First-principles data

When Hg2Zn3CdS2Se4 (P1) is calculated with r2SCAN, the cell volume per atom is 24.6 Å3/atom.
When a (100) film of LuFe4Ge2 (about 10 Å thick, with Si for the outermost Ge) is calculated with r2SCAN (remark: doubtful), the workfunction is 4.55 eV.